Simulation summary

insertion reaction AlH(CH₃)₂ + GeH₂ → Al(GeH₃)(CH₃)₂ in the gas phase | ωB97X-D3(BJ) | Hirshfeld charge on Al in the product: 0.51 e | Hirshfeld charge on Ge in the product: 0.06 e